Ti4Ni15Sb [P4/m] by r²SCAN → density 8.52 g cm⁻³, energy above the convex hull of competing phases 16 meV/atom, E_coh per atom 4.94 eV/atom, DOS at E_F 0.29 per eV per atom
ZrV4O12 [R-3] by r2SCAN+U → density 2.92 g cm⁻³, energy above the convex hull of competing phases 27 meV/atom
Mg8AlV15O32 [R-3m] by r2SCAN+U → density 4.18 g cm⁻³, energy above the convex hull of competing phases 3 meV/atom
CaAl2GeO6 [P-1] by r²SCAN → density 3.98 g cm⁻³, energy above the convex hull of competing phases 43 meV/atom, E_coh per atom 5.93 eV/atom
Ba2CBi [Pbam] by r2SCAN+rVV10 → density 5.37 g cm⁻³, E_coh per atom 4.38 eV/atom
AlTi3O8 [P-4m2] by r2SCAN+U → density 3.71 g cm⁻³, energy above the convex hull of competing phases 110 meV/atom, DOS at E_F 0.10 per eV per atom
AlTa4Se9 [P3m1] by r2SCAN+D4 → density 5.94 g cm⁻³, energy above the convex hull of competing phases 189 meV/atom, DOS at E_F 0.48 per eV per atom
Nb3S5 [P42/n] by r²SCAN → density 4.82 g cm⁻³, energy above the convex hull of competing phases 155 meV/atom, E_coh per atom 5.41 eV/atom, DOS at E_F 0.45 per eV per atom
ThFeB4 [Pbam] by r²SCAN → density 8.57 g cm⁻³, energy above the convex hull of competing phases 60 meV/atom, E_coh per atom 6.39 eV/atom, DOS at E_F 0.27 per eV per atom
Cs9Pd5C5 [R-3] by r²SCAN → density 5.14 g cm⁻³, energy above the convex hull of competing phases 105 meV/atom, E_coh per atom 3.35 eV/atom, DOS at E_F 0.16 per eV per atom
KNaCdTe2 [Pnma] by r2SCAN+rVV10 → density 4.38 g cm⁻³, energy above the convex hull of competing phases -30 meV/atom, E_coh per atom 2.67 eV/atom
BaPbSnTeSe2 [Pmn21] by r2SCAN+rVV10 → density 6.35 g cm⁻³, energy above the convex hull of competing phases 52 meV/atom, E_coh per atom 3.87 eV/atom
RbNaHo2O4 [P-6m2] by r²SCAN → density 6.84 g cm⁻³
NaSr9V6O25 [P3] by r2SCAN+U → density 3.90 g cm⁻³, energy above the convex hull of competing phases 32 meV/atom
LaCo2Al9 [P6/mmm] by r²SCAN → density 4.06 g cm⁻³, energy above the convex hull of competing phases -13 meV/atom, E_coh per atom 4.23 eV/atom, DOS at E_F 0.30 per eV per atom
Na2Li2Mg2Sn6B9N9Se16 [P-6m2] by r2SCAN+rVV10 → density 4.42 g cm⁻³, energy above the convex hull of competing phases 26 meV/atom, E_coh per atom 4.78 eV/atom
NaLi5MgTe4 [C2/c] by optB86b-vdW → density 3.39 g cm⁻³
MoAlSi [Fdd2] by r²SCAN → density 5.90 g cm⁻³, energy above the convex hull of competing phases 20 meV/atom, E_coh per atom 5.03 eV/atom, DOS at E_F 0.33 per eV per atom
PbICl [P4/nmm] by r2SCAN+rVV10 → density 6.74 g cm⁻³, energy above the convex hull of competing phases 15 meV/atom, E_coh per atom 3.05 eV/atom
Ta2SiC [P63/mmc] by r²SCAN → density 12.17 g cm⁻³, energy above the convex hull of competing phases 68 meV/atom, E_coh per atom 7.62 eV/atom, DOS at E_F 0.28 per eV per atom
Al16O23 [P1] by r²SCAN → density 3.56 g cm⁻³, energy above the convex hull of competing phases 61 meV/atom, E_coh per atom 6.34 eV/atom
TeO2 [Ia-3] by r2SCAN+rVV10 → density 5.78 g cm⁻³, E_coh per atom 3.78 eV/atom [experimental value: TeO2 (P41212): cohesive energy 241.8 kcal/mol, or 3.495 eV per atom; TeO2 (tetragonal, P41212): density 6.018 g/cm³ (298 K, X-ray density)]
Hg2CdZnS4 [P-4m2] by r²SCAN → density 6.09 g cm⁻³, E_coh per atom 2.45 eV/atom
Ag2S2O7 [C2/c] by r2SCAN+rVV10 → density 4.77 g cm⁻³, energy above the convex hull of competing phases -52 meV/atom, E_coh per atom 4.07 eV/atom